Computed values

As measured, GaTe (monoclinic, C2/m) has a density of 5.44 g/cm³. When GaTe (R-3m) is calculated with r2SCAN+rVV10, the density is 5.39 g cm⁻³, the energy relative to competing phases is 6 meV per atom and the cohesive energy (E_coh) is 3.18 eV/atom.
We ran r2SCAN+rVV10 on Ba3Sr3Bi2N2 (P63/mmc, no. 194) and found that its density is 6.06 g cm⁻³, its energy relative to competing phases is 11 meV per atom and its cohesive energy (E_coh) is 3.81 eV/atom.
We ran DFT-r2SCAN on Rh3GaSb (P-6m2) and found that its density is 10.07 g cm⁻³, its energy relative to competing phases is 125 meV per atom, its cohesive energy (E_coh) is 4.71 eV/atom and its density of states at the Fermi energy is 0.89 per eV per atom.
When Hf12C8Sb8Te (R-3m, no. 166) is calculated with DFT-r2SCAN, the density is 9.30 g cm⁻³, the energy relative to competing phases is 96 meV per atom, the cohesive energy (E_coh) is 6.24 eV/atom and the density of states at the Fermi energy is 0.33 per eV per atom.
We ran DFT-r2SCAN on Hf2TaW3 (P-3m1, no. 164) and found that its density is 16.98 g cm⁻³, its energy relative to competing phases is 273 meV per atom, its cohesive energy (E_coh) is 7.30 eV/atom and its density of states at the Fermi energy is 1.12 per eV per atom.
We ran DFT-r2SCAN on ZrGa2Ge (Cmcm, no. 63) and found that its density is 6.88 g cm⁻³, its cohesive energy (E_coh) is 4.23 eV/atom and its density of states at the Fermi energy is 0.446 per eV per atom.
We ran DFT-r2SCAN on Ta3Re2C (P4132) and found that its density is 17.34 g cm⁻³, its energy relative to competing phases is 221 meV per atom, its cohesive energy (E_coh) is 8.11 eV/atom and its density of states at the Fermi energy is 0.86 per eV per atom.
We ran r2SCAN+rVV10 on CsSc12As6Te9 (P-62m, no. 189) and found that its density is 4.74 g cm⁻³, its energy relative to competing phases is 65 meV per atom, its cohesive energy (E_coh) is 4.78 eV/atom and its density of states at the Fermi energy is 0.15 per eV per atom.
We ran HSEsol on Cs15LiPd8I16Cl32 (C2, no. 5) and found that its density is 4.24 g cm⁻³ and its energy relative to competing phases is 14 meV per atom.
When Ba5Ru2O9I2 (R-3m, no. 166) is calculated with r2SCAN+rVV10, the density is 5.49 g cm⁻³, the energy relative to competing phases is 30 meV per atom and the cohesive energy (E_coh) is 5.24 eV/atom.
We ran DFT-r2SCAN on LuNbO4 (C2/m, no. 12) and found that its density is 6.18 g cm⁻³, its energy relative to competing phases is 91 meV per atom and its cohesive energy (E_coh) is 6.99 eV/atom.
We ran DFT-r2SCAN on Na26GaNb7O32 (P1, no. 1) and found that its density is 3.80 g cm⁻³, its energy relative to competing phases is 49 meV per atom and its cohesive energy (E_coh) is 4.80 eV/atom.
We ran r2SCAN+U on KNi2AlO6 (R-3, no. 148) and found that its density is 3.58 g cm⁻³ and its energy relative to competing phases is -8 meV per atom.
When Ba2Sr4Al3Sb3O18 (P-3m1, no. 164) is calculated with DFT-r2SCAN, the density is 6.25 g cm⁻³, the energy relative to competing phases is 18 meV per atom and the cohesive energy (E_coh) is 5.45 eV/atom.
When ZrTa2SnC2 (R-3m, no. 166) is calculated with DFT-PBEsol, the density is 11.00 g cm⁻³, the energy relative to competing phases is 53 meV per atom and the density of states at the Fermi energy is 0.46 per eV per atom.
We ran DFT-r2SCAN on WRu2Ir (Ama2) and found that its density is 16.96 g cm⁻³, its energy relative to competing phases is 13 meV per atom, its cohesive energy (E_coh) is 7.15 eV/atom and its density of states at the Fermi energy is 0.63 per eV per atom.